First-principles data

When the (10$\bar{1}$0) surface of Al$_{2}$Te$_{3}$ (#169) is calculated with r2SCAN+rVV10, the surface formation energy is 0.44 J m⁻².